Computed values

Calculations on RP-phase Sr₄Ti₃O₁₀ with 1 Zr_Ti per 2 f.u. (fully relaxed, space group C2/m, axes of the ideal Ruddlesden-Popper cell with a ≤ b) with PBEsol (remark: the same calculation in PBEsol on the r2SCAN+rVV10 structure missed its lab check) yield an optical dielectric constant ε_opt (E ∥ a) of 5.48, a high-frequency relative permittivity ε∞ in the b direction of 5.48 and an ε^∞_cc of 5.32.